Calculated properties

beta-Si3N4 (space group P63/m), P on Si's site next to interstitial O, charge 0, spin 1/2, about Cs symmetry | DD-PBE0 on HSE06 geometries | total spin-up minus spin-down population of the N atoms: 0.98 electrons | total spin-up minus spin-down population of the O atoms: 0.00 electrons | total spin-up minus spin-down population of the P atoms: 0.00 electrons | total spin-up minus spin-down population of the Si atoms: 0.02 electrons